Holes in cristobalite-type boron arsenate was studied in HSE06 + spin-orbit coupling, where its S (300 K, doping 1e+18 cm⁻³) equals 753 uV/K, its S (300 K, doping 1e+19 cm⁻³) equals 555 uV/K, its S (300 K, doping 1e+20 cm⁻³) equals 359 uV/K and its S (300 K, doping 1e+21 cm⁻³) equals 182 uV/K. Holes in Mg2OsH6 in #225 was studied in HSE06 + spin-orbit coupling (remark: The holes are so heavy that they may hop rather than move in bands, which the calculation assumes), where its S (300 K, doping 1e+18 cm⁻³) equals 796 uV/K, its S (300 K, doping 1e+19 cm⁻³) equals 598 uV/K, its S (300 K, doping 1e+20 cm⁻³) equals 401 uV/K and its S (300 K, doping 1e+21 cm⁻³) equals 209 uV/K. Within r2SCAN + spin-orbit coupling, electrons in gamma-zinc chloride is found to have a S (300 K, doping 1e+18 cm⁻³) of -372 uV/K, a S (300 K, doping 1e+19 cm⁻³) of -185 uV/K and a S (300 K, doping 1e+20 cm⁻³) of -55 uV/K. Electrons in Cu2MgSiSe2S2 in #5 was studied in r2SCAN + spin-orbit coupling, where its S (300 K, doping 1e+18 cm⁻³) equals -301 uV/K, its S (300 K, doping 1e+19 cm⁻³) equals -127 uV/K and its S (300 K, doping 1e+20 cm⁻³) equals -34 uV/K. Within r2SCAN + spin-orbit coupling, electrons in Sr5As2P6 in C2/m is found to have a S (300 K, doping 1e+18 cm⁻³) of -472 uV/K, a S (300 K, doping 1e+19 cm⁻³) of -290 uV/K, a S (300 K, doping 1e+20 cm⁻³) of -168 uV/K and a S (300 K, doping 1e+21 cm⁻³) of -52 uV/K. Electrons in CsK2Ho(PO4)2 in P-3m1 was studied in HSE, where its S (300 K, doping 1e+18 cm⁻³) equals -393 uV/K, its S (300 K, doping 1e+19 cm⁻³) equals -203 uV/K and its S (300 K, doping 1e+20 cm⁻³) equals -62 uV/K. Within r2SCAN + spin-orbit coupling, electrons in ZnSnAs2 (zinc tin arsenide) in #160 (remark: The undoped crystal's own electrons and holes change the coefficient by 10 μV/K or more up to 10¹⁹ per cm³ at 300 K, up to 10²⁰ at 600 K and up to 10²⁰ at 900 K, and the second set's often at heavier doping and lower temperature too. Those values hang on the gap, and on giving electrons and holes the same relaxation time. r2SCAN usually makes a gap too narrow. HSE06 gives these bands a gap of 0.04 eV) is found to have a S (300 K, doping 1e+18 cm⁻³) of -101 uV/K, a S (300 K, doping 1e+19 cm⁻³) of -195 uV/K, a S (300 K, doping 1e+20 cm⁻³) of -95 uV/K and a S (300 K, doping 1e+21 cm⁻³) of -24 uV/K. Electrons in CdC10N2H8I2 in #65 was studied in r2SCAN + spin-orbit coupling, where its S (300 K, doping 1e+18 cm⁻³) equals -658 uV/K, its S (300 K, doping 1e+19 cm⁻³) equals -460 uV/K, its S (300 K, doping 1e+20 cm⁻³) equals -265 uV/K and its S (300 K, doping 1e+21 cm⁻³) equals -85 uV/K.